amorphous Ga-Zn-O with Ga:Zn = 1:2, Zn atom (bonded to 4 O; 2.85 Å from the defect) at interstitial H (charge +1; as a hydroxyl; nearest metals Zn at 2.4 Å, Zn at 2.4 Å, Zn at 2.4 Å, Ga at 2.6 Å and Zn at 2.8 Å) by r2SCAN meta-GGA (remark: such values missed their lab check; a learned potential made the glass; includes a lasting rearrangement of the glass) -> C_Q (e²qQ/h) of ⁶⁷Zn 23.3 MHz, η (EFG) 0.15
clean m-ZrO2(-111), recoil ejection of O from the surface, velocity given to the outermost O atom at 25° from the outward normal, random unshadowed azimuth, O-Zr bonds to the surface: 2, 1.33 nm² cell, T = 0 K by RPBE on r2SCAN geometries (remark: not checked against measurements) -> energy to remove a neutral O atom to infinity without relaxation 8.94 eV
beta-Ga2O3 (space group C2/m), nearest-neighbor N_{O}–Ge_{Ga} pair, minimum-energy configuration at every charge state by DD-r2SCAN (remark: the supercell may bias an open shell's anisotropy; not checked against measurements) -> ∂E^f/∂ε_biax, (001) plane, tensile ε > 0, q = +1, E_F = VBM -47 meV/%, linear coefficient of E_f(ε) for uniaxial stress in the [100] direction, ε > 0 in tension, charge state +1, ε_F at the VBM -15 meV/%
amorphous Ga-Zn-O with Ga:Zn = 5:1, Zn atom (bonded to 4 O; 3.55 Å from the defect) at an O vacancy with one H 3.9 Å away (charge +1; as H on metal; the missing O was bonded to 3 Ga; the metals nearest to the vacant site are Ga at 1.8 Å, Ga at 2.1 Å, Ga at 2.4 Å, Ga at 2.9 Å and Ga at 3.2 Å) by r2SCAN meta-GGA (remark: such values missed their lab check; a learned potential made the glass) -> C_Q (e²qQ/h) of ⁶⁷Zn -27.7 MHz, η (EFG) 0.82
amorphous mixed oxide of indium, gallium and zinc in the atomic proportions 2:3:1, O atom (bonded to 1 In and 2 Ga; 2.16 Å from the defect) at interstitial H (charge -1; as a hydroxyl; nearest metals Ga at 2.6 Å, Ga at 2.6 Å, Ga at 2.8 Å, Ga at 3.4 Å and Zn at 3.4 Å) by HSE06 on r2SCAN geometries (remark: such values missed their lab check; a learned potential made the glass; it may ionize in a larger cell; metals trap two of the electrons, and in HSE06 such forms are almost never as stable as charge +1) -> ¹⁷O quadrupolar coupling constant C_Q 4.12 MHz
4H-SiC (space group P63mc), B on C's site next to Ge on Si's site, 4H polytype, charge +1, spin 1, on the hexagonal site of Si and the quasi-cubic site of C, about C1 symmetry by HSE06 hybrid DFT (remark: the ground state is unsure) -> net spin magnetization summed over all B sites 0.56 electrons, net spin magnetization summed over all C sites 1.11 electrons, net spin magnetization summed over all Ge sites 0.09 electrons, net spin magnetization summed over all Si sites 0.25 electrons
amorphous mixed oxide of indium, gallium and zinc in the atomic proportions 4:1:1, O atom (neighbours In at 2.11 Å (which has 5 O), In at 2.15 Å (5 O), In at 2.19 Å (6 O); 2.65 Å from the defect) at an O vacancy with one H 2.0 Å away (charge 0; as H on metal; the missing O was bonded to 3 In and 1 Zn; the metals nearest to the vacant site are In at 1.9 Å, Ga at 1.9 Å, In at 2.5 Å, In at 3.0 Å and Zn at 3.0 Å) by HSE06 on r2SCAN geometries (remark: a learned potential made the glass; the structure isn't a minimum in HSE06; it may ionize in a larger cell; this form is never the stable one in HSE06) -> s-like net spin within the atom's PAW radius 0.005 electrons, p component of the local spin magnetization in the PAW sphere 0.070 electrons
cubic Y2O3, nearest-neighbor v_{O}–Si_{Y} pair, charge 0, spin 1/2, on the Y site with 6 O at a mean 2.28 Å, about C1 symmetry, nucleus: Y with 5 O at 2.14 to 2.36 Å, 3.83 Å from the atom with the most spin by DD-PBE0 on HSE06 geometries (remark: this charge is never the stable one; the isotropic part lacks core polarization) -> A_iso(⁸⁹Y) -10.6 MHz, anisotropic ⁸⁹Y hyperfine parameter b (A∥ = a + 2b) -1.35 MHz
Ti5Si3 (space group P6_3/mcm), He_{i} migration by PBEsol on rescaled r2SCAN geometries (remark: not checked against measurements) -> migration energy E_m along [001] excluding zero-point energy 0.44 eV, migration energy E_m along [001] including r2SCAN ZPE 0.38 eV
bilayer of WSSe (S-W-Se from the bottom) on WSSe (Se-W-S from the bottom) in AbA AbA stacking, biaxially strained by -4%, stacking written from the bottom layer up, anion sites capitalized by HSE06-D3(BJ) on r2SCAN+rVV10 geometries (remark: not checked against measurements; sensitive to the layer spacing, which this method didn't relax) -> total energy referenced to the AbA BcB-stacked structure 122.59 meV per unit cell
gaseous TiCpF3, name: (cyclopentadienyl)trifluorotitanium by G0W0@ωB97X-D3(BJ)//ωB97X-D3(BJ) (remark: not checked against measurements) -> binding energy of occupied level 1, counted from the highest, with levels of like energy grouped 10.0 eV, binding energy of occupied level 2, counted from the highest, with levels of like energy grouped 13.9 eV, binding energy of occupied level 3, counted from the highest, with levels of like energy grouped 14.2 eV, binding energy of occupied level 4, counted from the highest, with levels of like energy grouped 14.2 eV, binding energy of occupied level 5, counted from the highest, with levels of like energy grouped 14.2 eV, binding energy of occupied level 6, counted from the highest, with levels of like energy grouped 14.7 eV
HfN (space group Fm-3m), free-standing 0.43 nm diameter [110] nanowire, 4 atoms per repeat, as Hf2N2 by r2SCAN meta-GGA (remark: magnetic here, unlike the bulk, perhaps spuriously) -> smeared DOS at E_F (Fermi level inside the gap) 0.000 states/(eV atom)
OsSi (space group Pm-3m), free-standing 1.46 nm thick (110) film, 7 atomic layers, 300 K, current along [001], by projection on atomic spheres by r2SCAN meta-GGA -> relative contribution of atomic layer 1 from the top (osmium and silicon) to the ballistic conductance 25.5 %, relative contribution of atomic layer 2 from the top (osmium and silicon) to the ballistic conductance 10.9 %, relative contribution of atomic layer 3 from the top (osmium and silicon) to the ballistic conductance 9.6 %, relative contribution of atomic layer 4 from the top (osmium and silicon) to the ballistic conductance 7.8 %, relative contribution of atomic layer 5 from the top (osmium and silicon) to the ballistic conductance 9.6 %, relative contribution of atomic layer 6 from the top (osmium and silicon) to the ballistic conductance 10.9 %
Ga at the Σ13 (320) symmetric tilt grain boundary about [001] in fcc Cu, Γ = 1/0.69 atoms/nm² by r2SCAN meta-GGA (remark: only its sign was checked against measurements) -> solute-induced change in the work of separation per solute atom in the Rice-Wang model, lowest-energy site on either fracture surface (negative = embrittling) -0.31 eV, solute-induced change in work of separation, with the solute at its most stable site on either fracture surface -0.07 J m⁻²
diamond cubic Si (space group Fd-3m), interstitial Ti, charge 0, spin 1, about C3v symmetry, nucleus: Si with 4 Si at 2.36 Å, 5.96 Å from the atom with the most spin, mean of 3 alike by PBEsol on HSE06 geometries (remark: the ground state is unsure) -> spin-up minus spin-down electron count in the atom's Voronoi cell 0.002 electrons
ZrN (space group Fm-3m), vacancy-assisted iridium migration, substitutional on the N site, paired with V_N by PBEsol on r2SCAN geometries (remark: the same calculation in r2SCAN missed its lab check) -> activation energy for diffusion with a frozen-in vacancy concentration 3.46 eV
vacant Al site near the interface of SiO2 on both polar faces of Al0.25Ga0.75N, 5.8 Å into the Al0.25Ga0.75N from interface 1, the metal face, (0001), of Al0.25Ga0.75N against SiO2, at a site bonded to 4 N, Fermi level at the VBM of Al0.25Ga0.75N, against fcc Al by HISS (remark: one site in one model; not converged with the cell's size; an unsure charge correction; a hybrid's energy for a metal is a doubtful reference; not checked against measurements) -> formation energy of the defect with charge q = -3 16.97 eV
N diffusion along the Σ3 (110) twist grain boundary in bcc Mo by RPBE (remark: the same calculation in r2SCAN missed its lab check) -> segregation energy from the energetically most favorable site in bulk molybdenum (negative if exothermic) -1.26 eV
fluorinated α-Al2O3(0001), with 10.2 F per nm², reaction Al* + F* + Al(CH3)3(g) → Al(CH3)* + AlF(CH3)2(g) at a top Al atom (originally bonded to 3 F and 3 O), in a rebuilt form of the surface, 1.37 nm² cell by HSE06-D3(BJ)//r2SCAN+rVV10 (remark: not checked against measurements; a state may be metastable; the surface has many rebuilt forms, and lower ones may exist) -> ligand uptake energy (negative = exothermic) -0.27 eV
the reaction Ru(C6H6)(chd)* → Ru(C6H6)* + chd* on Al-terminated RuAl(100) precovered with 1.9 CH3CH(CH2)CH3 per nm², 1.61 nm² cell, chd: 1,3-cyclohexadiene by RPBE//rev-vdW-DF2 (remark: no saddle, and the path may rise further; the reactant is unbound in this method, so this means little) -> energy barrier of the proposed pathway from the adsorbed reactant 3.60 eV
dissociation of adsorbed CH2CHCH(CH2)O into adsorbed CH2CCH(CH2)O and H on Rh(100) by harmonic transition-state theory on r2SCAN+rVV10//rev-vdW-DF2 (remark: the same calculation in rev-vdW-DF2 missed its lab check on barriers) -> log10 k_fwd (s⁻¹) at 200 °C 7.2, log10 k_fwd (s⁻¹) at 300 °C 8.2, log10 k_fwd (s⁻¹) at 400 °C 9.0, log10 of the reverse reaction rate per site in s⁻¹ at unit coverages and 300 °C 7.2
bimolecular gas-phase exchange PtF6 + SiH2Cl2 → PtClF5 + SiH2ClF by r2SCAN-D4//ωB97X-D3(BJ) (remark: not checked against measurements; a lower saddle may exist; strong spin-orbit coupling is left out) -> relative enthalpy of the triplet transition state for step 1 of 2 at 298 K (separated reactants = 0) -10.0 kJ/mol
gaseous LaI3, name: lanthanum triiodide by binary-encounter-Bethe (BEB) theory on G0W0 levels//ωB97X-D3(BJ) (remark: not checked against measurements) -> maximum of the total ionization cross section σ_ion(E) for electron collisions 22.6 Å², electron ionization (EI) cross-section peak energy 52 eV
low-cristobalite SiO2 (101) facet terminated by single silanols at 4.9/nm², surface O atom (bonded to H and Si, and to Ga of the adsorbate; donating an H bond to O; 0.1 Å below the adsorbate-free surface's top heavy atom) beside intact adsorbed GaBr3, θ = 0.61 nm⁻² by HSE06 ΔSCF on r2SCAN+rVV10 geometries (remark: its lab check passed, but had no case like this) -> O 1s core-level binding energy (CLBE, from the surface's pre-adsorption vacuum level, aligned to one measured peak) 539.50 eV, O 1s BE shift from the substrate signal 1.55 eV